1T-NbS2 in P-3m1 / rVV10 / C33 54.18 GPa / C44 14.76 GPa / isotropic Poisson ratio (VRH) 0.237
IrRh2Al8 in #1, point defect V(Al)^× (site 6 of 8), 33-atom cell, from the pure elements / PET-MAD-S 1.6 (machine-learned potential) / formation enthalpy 1.06 eV
RuPt2 in I4/mmm, (001) surface, 5.8 Å film / HISS / WF 5.40 eV
Ba3Al5 in #194, point defect V(Ba)^× (14-fold site), 32-atom cell, Al-rich / r2SCAN+D3(BJ) / formation enthalpy 1.66 eV
CaSc4Ni5 (110) in #123, 9.0 Å film / DFT (LDA) (remark: doubtful: it includes the strain energy of another functional's geometry) / surface energy 1.40 J/m²
YCu4Zn2 (100) in #139, 9.5 Å film / DFT-PBEsol (remark: doubtful) / N(E) within ~0.2 eV of E_F 0.404 states/eV per atom
ScNiC2 in P4/nmm, (100) surface, 8.3 Å film / r2SCAN+rVV10 / N(E) within ~0.2 eV of E_F 0.448 states/eV per atom
NiCu2Al (11-20) in #160, 7.9 Å film / DFT-PBEsol / surface energy 1.72 J/m²
Au2Cu in I4/mmm, (001) surface, 21.9 Å film / DFT-HSE06 (remark: doubtful) / WF 4.90 eV
β-Ti3Au in Pm-3n, Hf substituting for Ti, 1 in 24 / DFT-PBEsol / substitutional energy 0.24 eV
TiCoSi in #189, point defect Cd(Si) (next to 3 Co and 6 Ti), 1 in 9 / DFT-r2SCAN / substitutional energy 3.74 eV
Al5In2GaSb4As4 in #1 / SevenNet-l3i5+D3(BJ) (machine-learned potential) / v_L (polycrystal) 4.008 km s⁻¹ / shear sound speed (polycrystalline) 1.728 km s⁻¹ / θ_D from the mean sound velocity 192.5 K
TaWS3Se in #6, point defect V(S)^× (site 2 of 6), 24-atom cell / HSE06+D3(BJ) / N(E) within ~0.4 eV of E_F 0.247 states/eV per atom
TaMo3Se7Te in #156 / DFT (LDA) / N(E) within ~0.4 eV of E_F 0.242 states/eV per atom
Ba2ScZrO6 in #225, point defect Hf(Zr), 1 in 4 / r2SCAN+rVV10 / substitutional energy -0.29 eV
In2GaBSb4 in #25, point defect V(Ga)^×, 32-atom cell / DFT (LDA) / N(E) within ~0.4 eV of E_F 0.339 states/eV per atom